Ge-I, In(Ge)–C(Ge) center, exp. lattice, q = -1, C3v by hybrid DFT (HSE06) → mean bond length d_C–Ge from the defect C to its 3 nearest Ge atoms (64-atom host supercell, 1×1×1 k-mesh) 2.055 Å